First-principles data

HSE06 predicts that the (10-2) facet of Sr3W2O9 [C2/c] (O termination above O, from the bulk band edges) has a valence band maximum below the vacuum level of 7.80 eV.

HSE06 predicts that an interstitial H atom (H_i) in InGeTe3 [P-31m] (remark: further charges may be stable) has a (+1/-1) transition level above the valence band of 0.95 eV and a (+1/-1) transition level below the conduction band of 0.10 eV.

r2SCAN+rVV10 gives the (111) facet of SbSe2 [C2/m] (Se termination above Se and Sb) a surface energy σ of 0.34 J m⁻².

r2SCAN on a learned potential's paths gives La migration by the interstitial mechanism in cubic La2O3 [Ia-3] (charge: 3, path: the easiest that leads in all three directions) a 3D migration barrier of 1.23 eV.